Computed values

r²SCAN+rVV10 run on La3Ce2ThP6 (No. 12) finished: energy of formation = -1.80 eV per atom
r²SCAN+U run on Pu2Br3F (No. 12) finished: energy of formation = -2.33 eV per atom